Computed values

SevenNet-0 (machine-learned potential) predicts that hexagonal TaMoN2 (space group P-6m2) (remark: doubtful: it relaxed to a cell whose proportions differ from the given one's by over 8%; without LO-TO splitting) has a highest zone-center phonon of 575 cm-1.